Computed values

WCl6/Ir(111), clean surface (molecular adsorption, coverage 0.98 nm⁻²) was studied in r²SCAN+rVV10 (remark: this method missed its lab check; at best metastable, as a reacted form is lower in r2SCAN+rVV10), where its adsorption energy (negative if bound) equals -3.13 eV. the Rh(111) surface reaction cyclo[CH(O)CH2CH2CHCHCH]* → 1,3-cyclohexadiene* + O* (chd: 1,3-cyclohexadiene) was studied in RPBE//rev-vdW-DF2 (remark: not checked against measurements), where its reaction energy (each species adsorbed separately) equals -0.40 eV.